First-principles data

* HfVW₂O₁₀ [Cm, monoclinic]: PET-OMat-S (machine-learned potential) VRH shear modulus G 64.62 GPa, Young's modulus (Voigt–Reuss–Hill average) 172.1 GPa, highest zone-center phonon frequency of the computed cell 981.7 1/cm, ν_VRH 0.332, longitudinal wave speed cL in a polycrystal 6.325 km s⁻¹, vt (polycrystal) 3.173 km s⁻¹
* Mg₂Y₃Au₃In [Amm2, orthorhombic]: PET-OMat-S (machine-learned potential) VRH shear modulus G 27.52 GPa, Young's modulus (Voigt–Reuss–Hill average) 73.09 GPa, ν_VRH 0.328, longitudinal wave speed cL in a polycrystal 3.628 km s⁻¹, vt (polycrystal) 1.837 km s⁻¹, θD from elastic constants 215.3 K
* CdGa₂HfO₆ [P3̄m1, trigonal]: MACE-MPA-0 (machine-learned potential) VRH shear modulus G 55.81 GPa, Young's modulus (Voigt–Reuss–Hill average) 150.0 GPa, elastic tensor component C11 207.2 GPa, elastic tensor component C12 110.3 GPa, elastic tensor component C13 138.0 GPa, elastic tensor component C33 290.7 GPa
* YScAu₂Ga₂ [P3̄m1, trigonal]: SevenNet-0 (machine-learned potential) VRH shear modulus G 18.51 GPa, Young's modulus (Voigt–Reuss–Hill average) 51.77 GPa, elastic tensor component C11 153.0 GPa, elastic tensor component C12 112.4 GPa, elastic tensor component C13 63.44 GPa, elastic tensor component C33 76.87 GPa
* LaNb₂O₆ [C2/m, monoclinic]: SevenNet-l3i5 (machine-learned potential) VRH shear modulus G 45.22 GPa, Young's modulus (Voigt–Reuss–Hill average) 120.7 GPa, ν_VRH 0.334, longitudinal wave speed cL in a polycrystal 5.867 km s⁻¹, vt (polycrystal) 2.928 km s⁻¹, θD from elastic constants 399.1 K
* ScSb3Se4S2 [Pm]: PET-OMat-S+D3(BJ) (machine-learned potential) VRH shear modulus G 19.90 GPa, Young's modulus (Voigt–Reuss–Hill average) 50.56 GPa, highest zone-center phonon frequency of the computed cell 276.7 1/cm, ν_VRH 0.270
* Ti₂Ni₃Cu₃ [R32, rhombohedral]: MACE-MPA-0 (machine-learned potential) VRH shear modulus G 45.79 GPa, Young's modulus (Voigt–Reuss–Hill average) 125.4 GPa, elastic tensor component C11 205.1 GPa, elastic tensor component C12 118.9 GPa, elastic tensor component C13 140.2 GPa, elastic tensor component C33 244.6 GPa
* ScPt₅ [P6/mmm, hexagonal]: MACE-MPA-0 (machine-learned potential) VRH shear modulus G 58.53 GPa, Young's modulus (Voigt–Reuss–Hill average) 159.3 GPa, elastic tensor component C11 275.6 GPa, elastic tensor component C12 163.5 GPa, elastic tensor component C13 125.0 GPa, elastic tensor component C33 337.1 GPa
* Zr₂Rh₂SbAs [P4̄m2, tetragonal]: PBEsol VRH shear modulus G 66.24 GPa, Young's modulus (Voigt–Reuss–Hill average) 174.2 GPa, alloy formation enthalpy from the F4̄3m parent compounds ZrRhSb and ZrRhAs 21.55 meV atom⁻¹, ν_VRH 0.315, longitudinal wave speed cL in a polycrystal 5.413 km s⁻¹, vt (polycrystal) 2.814 km s⁻¹
* SrCa₈Mg₄ [I4/mmm, tetragonal]: PET-OMAD-S (machine-learned potential) VRH shear modulus G 11.08 GPa, Young's modulus (Voigt–Reuss–Hill average) 28.03 GPa, elastic tensor component C11 39.34 GPa, elastic tensor component C12 9.10 GPa, elastic tensor component C13 11.63 GPa, elastic tensor component C33 35.90 GPa
* Sn2GeSi [P-3m1]: MACE-MPA-0 (machine-learned potential) VRH shear modulus G 19.77 GPa, Young's modulus (Voigt–Reuss–Hill average) 52.40 GPa, elastic tensor component C11 63.26 GPa, elastic tensor component C12 32.75 GPa, elastic tensor component C13 40.92 GPa, elastic tensor component C33 118.8 GPa
* RhSn4 [P4/nbm]: PET-OMat-S (machine-learned potential) VRH shear modulus G 25.62 GPa, Young's modulus (Voigt–Reuss–Hill average) 66.38 GPa, elastic tensor component C11 94.77 GPa, elastic tensor component C12 40.05 GPa, elastic tensor component C13 35.59 GPa, elastic tensor component C33 77.52 GPa
* Sc2In2GaN5 [C2/m]: SevenNet-l3i5 (machine-learned potential) VRH shear modulus G 90.48 GPa, Young's modulus (Voigt–Reuss–Hill average) 233.4 GPa, ν_VRH 0.290, longitudinal wave speed cL in a polycrystal 6.902 km s⁻¹, vt (polycrystal) 3.753 km s⁻¹, θD from elastic constants 546.4 K
* RuRh₂Pd [R3̄m, rhombohedral]: MACE-MPA-0 (machine-learned potential) VRH shear modulus G 122.9 GPa, Young's modulus (Voigt–Reuss–Hill average) 316.9 GPa, elastic tensor component C11 458.6 GPa, elastic tensor component C12 159.8 GPa, elastic tensor component C13 137.2 GPa, elastic tensor component C33 471.0 GPa
* PtPd₂Ag₃ [P3̄m1, trigonal]: PBEsol VRH shear modulus G 49.53 GPa, Young's modulus (Voigt–Reuss–Hill average) 135.3 GPa, elastic tensor component C11 259.1 GPa, elastic tensor component C12 130.9 GPa, elastic tensor component C13 117.9 GPa, elastic tensor component C33 262.6 GPa
* NiZn₁₃ [C2/m, monoclinic]: PET-OMat-S (machine-learned potential) VRH shear modulus G 25.94 GPa, Young's modulus (Voigt–Reuss–Hill average) 70.24 GPa, ν_VRH 0.354, longitudinal wave speed cL in a polycrystal 3.942 km s⁻¹, vt (polycrystal) 1.875 km s⁻¹, θD from elastic constants 256.9 K